Al7GaN8 [Cm], rhenium substituting for gallium (Re_{Ga}), ordered alloy by r2SCAN -> nearest-neighbour Re–N distance, charge state +4 1.84 Å, off-center displacement of Re (charge state +4) 0.04 Å, nearest-neighbour Re–N distance, charge state +3 1.88 Å, off-center displacement of Re (charge state +3) 0.07 Å, nearest-neighbour Re–N distance, charge state +2 1.94 Å, off-center displacement of Re (charge state +2) 0.10 Å
layered hexagonal (held flat) Zn0.67Mg0.33O with Se on 2.08% of the anion sites, 0 GPa, Zn32Mg16O47Se quasirandom supercell, single configuration by PBEsol (remark: not checked against measurements) -> energy above the wurtzite phase 75.2 meV per formula unit
gaseous ZnH(OSiMe3), name: hydrido(trimethylsiloxo)zinc by binary-encounter-Bethe (BEB) theory on G0W0 levels//ωB97X-D3(BJ) (remark: not checked against measurements) -> total ionization cross section at an incident electron energy of 100 eV 17.4 Å², total ionization cross section at an incident electron energy of 200 eV 14.2 Å², total ionization cross section at an incident electron energy of 500 eV 8.72 Å², total ionization cross section at an incident electron energy of 1000 eV 5.43 Å²
aluminum nitride (AlN), zinc substituting for aluminum complexed with zinc substituting for aluminum (Zn_{Al}–Zn_{Al}), charge state +1, total spin 3/2, point group approx. Cs by DD-PBE0 on HSE06 geometries -> integrated spin density summed over all Al sites 0.00 electrons, integrated spin density summed over all N sites 2.82 electrons, integrated spin density summed over all Zn sites 0.18 electrons
gas-phase abstraction Pt(CH3)2(cod) + Br → Pt(CH2)(CH3)(cod) + HBr, cod: 1,5-cyclooctadiene by transition-state theory with Eckart tunneling on ωB97M-V//ωB97X-D3(BJ) (remark: not checked against measurements) -> log10 of the fraction of collisions leading to reaction at 100 °C (high-pressure limit) -5.3, log10 of the fraction of collisions leading to reaction at 200 °C (high-pressure limit) -4.5, log10 of the fraction of collisions leading to reaction at 300 °C (high-pressure limit) -4.1, log10 of the fraction of collisions leading to reaction at 400 °C (high-pressure limit) -3.8
Al adatom on single-layer 1T-PtSe2 by r²SCAN+rVV10 (remark: this method missed its lab check on barriers; may depend on the cell and k-mesh) -> surface migration energy by the hopping mechanism, easiest direction 0.325 eV
In-Zn-O in the amorphous phase (In:Zn at. ratio 1:1), In atom (bonded to 6 O; 3.93 Å from the defect) at an O vacancy (charge +2; the missing O was bonded to 1 In and 2 Zn; nearest metals Zn at 2.0 Å, In at 2.1 Å, Zn at 2.4 Å, Zn at 3.4 Å and Zn at 3.4 Å) by LAK on r²SCAN geometries (remark: such values missed their lab check, which had only other elements; a learned potential made the glass; includes a lasting rearrangement of the glass; the sign means little, as η is near 1) -> ¹¹⁵In NQCC (C_Q) 113 MHz
In-Ga-O in the amorphous phase (In:Ga at. ratio 2:1), O atom (bonded to 3 In and 1 Ga at 1.92 to 2.40 Å), defect-free, melt-quenched sample 6 by HSE06 on r²SCAN geometries (remark: such values missed their lab check; a learned potential made the glass) -> ¹⁷O C_Q 2.23 MHz
gallium arsenide (GaAs), beryllium substituting for gallium complexed with an arsenic vacancy defect (Be_{Ga}–Vac_{As}), charge +1, spin 1/2, about Cs symmetry, nucleus: Ga with 4 As at 2.45 to 2.48 Å, 4.04 Å from the atom with the most spin, mean of 2 alike by DD-PBE0 on HSE06 geometries (remark: this charge is never the stable one) -> Voronoi spin population of the atom 0.016 electrons
m-zirconia, aluminum substituting for zirconium complexed with silicon substituting for zirconium (Al_{Zr}–Si_{Zr}), charge 0, spin 1/2, about C1 symmetry, nucleus: O with 4 Zr at 2.14 to 2.36 Å, 2.51 Å from the atom with the most spin by HSE06 (remark: a lower, rearranged state exists) -> l = 1 component of the spin population in the atom's PAW sphere 0.031 electrons
gas-phase dissociative ionization e⁻ + VCpF → VCp⁺ + F + 2 e⁻ by r²SCAN-D4//ωB97X-D3(BJ) (remark: not checked against measurements) -> thermochemical onset at 0 K 12.37 eV
amorphous InGaZnO4 of low density (5.24 g/cm³), In atom (neighbours O at 2.11, 2.15, 2.16, 2.19, 2.27 and 2.35 Å; nearest metal In at 3.14 Å; 4.57 Å from the defect) at an O vacancy holding one H (charge 0; as H on metal; the missing O was bonded to 2 In and 2 Zn; nearest metals Zn at 1.8 Å, Zn at 2.0 Å, Ga at 3.3 Å, In at 3.3 Å and In at 3.4 Å) by r2SCAN (remark: not checked against measurements; a learned potential made the glass; it may ionize in a larger cell; this method's Ga and In couplings were 30 to 70% too small in two measured radicals; the isotropic part lacks core polarization; this form is never the stable one in HSE06) -> isotropic hyperfine constant A_iso of ¹¹⁵In 141 MHz, smallest-magnitude principal value of the ¹¹⁵In hyperfine tensor 139 MHz, ¹¹⁵In A-tensor principal value (middle by absolute value) 140 MHz, A_max(¹¹⁵In) (hyperfine principal value of largest magnitude) 143 MHz